According to HSE, tetragonal molybdenum(IV) oxide (remark: doubtful: differences from other cells or methods may come from unequal k-meshes, smearings or other settings) has a largest atomic spin magnetic moment of 1.378 μ_B.
According to HSE, the (11-20) surface of RuCo2Ni2Al5 [Cm] (6.1 Å film) has a density of states N(E) averaged over approximately E$_{F}$ ± 0.2 eV of 0.249 states/eV per atom, a spin polarisation near the Fermi level of 4.15 % and a largest atomic spin magnetic moment of 1.683 μ_B.
At the HSE level, Ca2 In2 N1 Sr2(110) [I4$_{1}$/amd, No. 141] (3.6 Å film) shows a calculated E$_{gap}$ of 0.00 eV.
According to r2SCAN+rVV10, Bi2 Cl2 Mg1 Mn1 S4(010) [C2/m, No. 12] (5.7 Å film) (remark: not the ground state) has a total magnetic moment per atom of 0.50 μB/atom.
At the r²SCAN level, Ge2 La2 O1 Y2 [I4/mmm, No. 139] shows a density of states N(E) averaged over approximately E$_{F}$ ± 0.4 eV of 0.734 states/eV per atom.
At the r²SCAN level, F5 Na1 O1 Rb2 Zr1 [I4mm, No. 107] (remark: doubtful) shows an electron band mass of 6.04 m_0.
At the HSE level, a thin film exposing the (0001) face of Hf1 Pd3 (about 12 Å thick, with Ni for the outermost Pd) shows a density of states N(E) averaged over approximately E$_{F}$ ± 0.2 eV of 0.214 states/eV per atom.
According to GGA-PBEsol, At4 Ba4 Pb1(001) [C2/m, No. 12] (10.6 Å film) has an electron affinity of 2.91 eV.
At the DD-RSH-CAM level, Nb-site Re in fergusonite gadolinium orthoniobate (12.5% Re) shows a calculated HOMO-LUMO gap of 3.619 eV, a net spin magnetic moment per cell of 58 μ_B and a largest atomic spin magnetic moment of 6.991 μ_B.
At the GGA-PBEsol level, Ge2 Ir2 Sr1(100) [I4/mmm, No. 139] (8.4 Å film) shows a density of states N(E) averaged over approximately E$_{F}$ ± 0.2 eV of 0.384 states/eV per atom.
At the MS0 level, the neutral Si vacancy (site 4 of 4) in Ge1 Si7 [P2/c, No. 13] (32-atom cell, Si-rich) (remark: doubtful: it includes the strain energy of another functional's geometry) shows a formation energy E$_{f}$ of 4.62 eV.
According to r²SCAN, Au1 Cu5 [Cmmm, No. 65] has an average volume per atom of 12.5 Å³ per atom.